First-principles data

compound  symmetry  case  method  remark  result
HfO₂  Pca2₁  hydrogen at an interstitial site complexed with a substitutional tantalum impurity at the hafnium site (Hᵢ–Ta_Hf), most favourable atomic arrangement for each defect charge  r²SCAN  the pair may not be bound; not checked against measurements  lowest eigenvalue of the elastic dipole tensor in charge state +2, with the Fermi level at the VBM (positive for lattice expansion) -8.1 eV; middle of the three eigenvalues of the elastic dipole P, charge state q = +2, Fermi level pinned at the VBM, P > 0 for expansion -1.2 eV; highest elastic dipole principal value for the defect with charge +2, Fermi level at the top of the valence band (expansion positive) 3.5 eV
ordered Hf₀.₅Zr₀.₅O₂  Pc  substitutional carbon impurity at the oxygen site complexed with a substitutional carbon impurity at the oxygen site (C_O–C_O), ordered alloy, lowest-energy configuration for each charge state  HSE  not checked against measurements  P_min (q = 0), lowest principal value of the elastic dipole tensor Pij (P > 0 for expansion) -4.4 eV; intermediate principal elastic dipole component, charge 0 (sign convention: positive = expansive) 12.0 eV; largest principal value of the elastic dipole tensor in charge state 0 (positive for lattice expansion) 22.9 eV
C  Fd-3m  S on C's site next to interstitial H, in its lowest form at each charge  r²SCAN  -  lowest eigenvalue of the elastic dipole tensor in charge state +1, with the Fermi level at the VBM (positive for lattice expansion) 19.8 eV; middle of the three eigenvalues of the elastic dipole P, charge state q = +1, Fermi level pinned at the VBM, P > 0 for expansion 33.3 eV; highest elastic dipole principal value for the defect with charge +1, Fermi level at the top of the valence band (expansion positive) 33.3 eV
InP  -  indium on the phosphorus site (In_P), most favourable atomic arrangement for each defect charge  HSE  the spin is unsure  P_min (q = 0), lowest principal value of the elastic dipole tensor Pij (P > 0 for expansion) 6.0 eV; intermediate principal elastic dipole component, charge 0 (sign convention: positive = expansive) 7.2 eV; largest principal value of the elastic dipole tensor in charge state 0 (positive for lattice expansion) 11.8 eV
4H-SiC  -  substitutional vanadium impurity at the silicon site complexed with carbon on the silicon site, most favourable atomic arrangement for each defect charge  r²SCAN  not checked against measurements  lowest eigenvalue of the elastic dipole tensor in charge state +1, with the Fermi level at the VBM (positive for lattice expansion) -13.2 eV; middle of the three eigenvalues of the elastic dipole P, charge state q = +1, Fermi level pinned at the VBM, P > 0 for expansion -9.8 eV; highest elastic dipole principal value for the defect with charge +1, Fermi level at the top of the valence band (expansion positive) -9.3 eV
beta-Ga2O3  C2/m  C on O's site next to interstitial Ga, in its lowest form at each charge  DD-r2SCAN  not checked against measurements  lowest eigenvalue of the elastic dipole tensor in charge state +1, with the Fermi level at the VBM (positive for lattice expansion) 18.5 eV; middle of the three eigenvalues of the elastic dipole P, charge state q = +1, Fermi level pinned at the VBM, P > 0 for expansion 25.7 eV; highest elastic dipole principal value for the defect with charge +1, Fermi level at the top of the valence band (expansion positive) 31.1 eV
AlN  -  substitutional scandium impurity at the aluminum site complexed with a substitutional carbon impurity at the nitrogen site (Sc_Al–C_N), most favourable atomic arrangement for each defect charge  HSE  not checked against measurements  P_min (q = 0), lowest principal value of the elastic dipole tensor Pij (P > 0 for expansion) 7.0 eV; intermediate principal elastic dipole component, charge 0 (sign convention: positive = expansive) 17.3 eV; largest principal value of the elastic dipole tensor in charge state 0 (positive for lattice expansion) 17.3 eV
CaF2  Fm-3m  La on Ca's site next to interstitial F, in its lowest form at each charge  DD-r2SCAN  not checked against measurements  P_min (q = 0), lowest principal value of the elastic dipole tensor Pij (P > 0 for expansion) 7.6 eV; intermediate principal elastic dipole component, charge 0 (sign convention: positive = expansive) 8.7 eV; largest principal value of the elastic dipole tensor in charge state 0 (positive for lattice expansion) 8.7 eV
tetragonal rutile SnO₂  -  oxygen vacancy defect complexed with a substitutional zinc impurity at the tin site (Vac_O–Zn_Sn), most favourable atomic arrangement for each defect charge  r²SCAN  not checked against measurements  lowest eigenvalue of the elastic dipole tensor in charge state +2, with the Fermi level at the VBM (positive for lattice expansion) -7.9 eV; middle of the three eigenvalues of the elastic dipole P, charge state q = +2, Fermi level pinned at the VBM, P > 0 for expansion 9.2 eV; highest elastic dipole principal value for the defect with charge +2, Fermi level at the top of the valence band (expansion positive) 9.9 eV
ZnTe  -  substitutional cobalt impurity at the zinc site (Co_Zn), most favourable atomic arrangement for each defect charge  r²SCAN  not checked against measurements  lowest eigenvalue of the elastic dipole tensor in charge state -1, with the Fermi level at the VBM (positive for lattice expansion) -3.0 eV; middle of the three eigenvalues of the elastic dipole P, charge state q = -1, Fermi level pinned at the VBM, P > 0 for expansion -3.0 eV; highest elastic dipole principal value for the defect with charge -1, Fermi level at the top of the valence band (expansion positive) -1.2 eV
monoclinic ZrO₂  P2₁/c  substitutional germanium impurity at the zirconium site complexed with a substitutional calcium impurity at the zirconium site (Ge_Zr–Ca_Zr), most favourable atomic arrangement for each defect charge  DD-r2SCAN  not checked against measurements  lowest eigenvalue of the elastic dipole tensor in charge state -2, with the Fermi level at the VBM (positive for lattice expansion) -6.4 eV; middle of the three eigenvalues of the elastic dipole P, charge state q = -2, Fermi level pinned at the VBM, P > 0 for expansion 5.0 eV; highest elastic dipole principal value for the defect with charge -2, Fermi level at the top of the valence band (expansion positive) 15.1 eV
Si2N2O  Cmc21  Al on Si's site next to interstitial H, in its lowest form at each charge  r²SCAN  the pair may not be bound; not checked against measurements  lowest eigenvalue of the elastic dipole tensor in charge state -2, with the Fermi level at the VBM (positive for lattice expansion) 4.2 eV; middle of the three eigenvalues of the elastic dipole P, charge state q = -2, Fermi level pinned at the VBM, P > 0 for expansion 15.3 eV; highest elastic dipole principal value for the defect with charge -2, Fermi level at the top of the valence band (expansion positive) 17.4 eV